Calculated properties

PET-MAD-S 1.6 (machine-learned potential) predicts that orthorhombic AlInPSb (No. 25) has a volume of 27.2 Å³/atom. MACE-MPA-0 (machine-learned potential) predicts that Ga3Al4P7 (R3m) (R3m order with 14% unlike pairs) has a volume of 20.8 Å³/atom. SevenNet-0 (machine-learned potential) gives tetragonal TaAlO4 (No. 115) a lowest optical phonon at the zone centre (negative if imaginary) of -86.84 cm⁻¹. MACE-MPA-0 (machine-learned potential) predicts that Ta6MnCoC8 (C2/m) (+2% biaxial strain in the (100) plane, other dimensions held) has an energy relative to the unstrained cell of 19.26 meV/atom and a mean in-plane stress, positive in tension of 13.98 GPa. LDA gives trigonal FeTe2 (No. 164) a density of states within about 0.2 eV of the Fermi level of 1.142 states/eV per atom, a mean Fermi velocity of 2.364 10⁵ m/s, a spin polarisation near the Fermi level of -67.33 %, a largest spin moment on one atom of 1.427 μB and an energy relative to the Pnnm structure of 134.6 meV/atom. LDA gives orthorhombic Ga2Ag2TaSc (No. 26) (remark: doubtful: it includes the strain energy of another functional's geometry) a formation energy of -0.24 eV/atom. PET-MAD-S 1.6 (machine-learned potential) gives YScGaN3 (P3m1) a shear modulus (Hill average) of 83.81 GPa, a Young's modulus (Hill average) of 218.8 GPa, an elastic constant C11 of 345.3 GPa, an elastic constant C12 of 135.1 GPa, an elastic constant C13 of 87.05 GPa and an elastic constant C33 of 376.0 GPa. r2SCAN gives AlSb (uniaxially strained by +0.5% along [111]) (remark: doubtful: the k-points may have missed a band edge, or a crossing of bands) a mean electron effective mass of 0.34 m_e. In the lab, unstrained AlSb (F-43m) shows an electron mass of 0.3 m_e (optical). PBE predicts that monoclinic ordered Ge0.5Si0.5O2 (No. 5) (P = 12 GPa) has a lattice constant a of 4.339 Å, a lattice constant b of 8.641 Å, a lattice constant c of 7.798 Å, a density of 3.742 g/cm³ and a mean distance to the nearest neighbour of 1.642 Å. AM05 predicts that PtPd3Si4 (R3) (on the lattice of PtNi3Si4) has a density of states within about 0.2 eV of the Fermi level of 0.350 states/eV per atom. PET-OMat-S (machine-learned potential) gives cubic PbGa2 (No. 227) a volume of 23.9 Å³/atom. PET-OMat-S (machine-learned potential) predicts that rock-salt ScN (No. 225) (uniaxially strained by -1.2% along [110]) has an energy relative to the unstrained cell of 1.987 meV/atom and a uniaxial stress, positive in tension of -4.598 GPa.